Simulation summary

transition-state theory on r²SCAN+rVV10 predicts that the reaction Hf(NMe2)4 → C8H23HfN4* + H* (by C-H scission; Hf(NMe2)4 = tetrakis(dimethylamido)hafnium) at a full inhibitor layer of aniline (bound by aniline → C6H6N* + ½ H2; 2.0 per nm²) on bare W(110) slab (cell footprint 1.48 nm², gas pressure set to 10 Pa) (remark: not checked against measurements; assumes that the H is carried off; its electronic state is in doubt; with estimated vibrations) has a log10(net TOF / s⁻¹) at 150 °C, without competing reactions of 0.3, a log10(net TOF / s⁻¹) at 250 °C, without competing reactions of -1.1 and a log10(net TOF / s⁻¹) at 350 °C, without competing reactions of -2.0.
transition-state theory on r²SCAN+rVV10 gives the reaction O-[C4H12NSi]* + Mo(NtBu)2(NMe2)2 → O-Mo(NtBu)2(NMe2)* + [C4H12NSi]NMe2 (Mo(NtBu)2(NMe2)2 = bis(tert-butylimido)bis(dimethylamido)molybdenum) at a full inhibitor layer of bis(dimethylamino)dimethylsilane (bound by SiMe2(NMe2)2 + H* → SiC4H12N* + C2H7N; 1.8 per nm²), less one molecule per cell, on amorphous Al2O3 with 7.2 OH per nm² (1.11 nm² cell, gas at 10 Pa) (remark: not checked against measurements; an unconfirmed saddle; crowded by its periodic images; one patch of a glass that a learned potential made; other bonds change too; the slab has a lower form; with estimated vibrations) a log10(net TOF / s⁻¹) at 150 °C, without competing reactions of -12.6, a log10(net TOF / s⁻¹) at 250 °C, without competing reactions of -11.7 and a log10(net TOF / s⁻¹) at 350 °C, without competing reactions of -11.1.
transition-state theory on r²SCAN+rVV10 gives the reaction Ti(NMe2)4 → Ti(NMe2)3* + NMe2* (Ti(NMe2)4 = tetrakis(dimethylamido)titanium) on bare Co(0001) slab (cell footprint 0.84 nm², gas pressure set to 10 Pa) (remark: this method missed its lab check on sticking probabilities; crowded by its periodic images; the product can fall back, so it assumes a further step that takes 1 s; the saddle may be that of another motion) a log10(net TOF / s⁻¹) at 150 °C, without competing reactions of -0.2, a log10(net TOF / s⁻¹) at 250 °C, without competing reactions of -0.1, a log10(net TOF / s⁻¹) at 350 °C, without competing reactions of -1.0 and a log10(net TOF / s⁻¹) at 450 °C, without competing reactions of -3.3.
transition-state theory on rev-vdW-DF2//r²SCAN+rVV10 predicts that the reaction [C2H5O]* + MoCl5 → Cl* + [C2H5O]MoCl4 at a full inhibitor layer of ethanol (bound by EtOH → C2H5O* + ½ H2; 5.7 per nm²) on bare Ru(0001) (1.57 nm² cell, gas at 10 Pa) (remark: not checked against measurements; a lower path may exist; from a constrained structure, not a true saddle; the adsorbed precursor is ionized, so this holds only at about one per cell; the products lie above the transition state; the separated products may be too high; the top may be a constrained point on the way into the layer; with estimated vibrations) has a log10(net TOF / s⁻¹) at 250 °C, without competing reactions of 2.1, a log10(net TOF / s⁻¹) at 400 °C, without competing reactions of 1.5 and a log10(net TOF / s⁻¹) at 550 °C, without competing reactions of 1.1.